## Mo(110)/w-Al$_{0.67}$Sc$_{0.33}$N(0001)/Mo(110) capacitor in short circuit, 8 cation planes thick, ordered alloy with zigzag chains of the rarer cation, bcc Mo strained to fit the film, single domain, with Mg in place of all the outermost cations at its top interface, polarized toward the top interface, at the interface that the polarization points toward
r2SCAN+rVV10 results
remark: not checked against measurements; an interface reacted; the film reconstructed here
2D density of N(film)···Mo(electrode) close contacts: 14.5 per nm²
shortest N(film)–Mo(electrode) distance: 2.04 Å
avg. contact length, film N to electrode Mo: 2.16 Å
2D density of Mg(film)···Mo(electrode) close contacts: 33.8 per nm²
shortest Mg(film)–Mo(electrode) distance: 2.71 Å
avg. contact length, film Mg to electrode Mo: 3.18 Å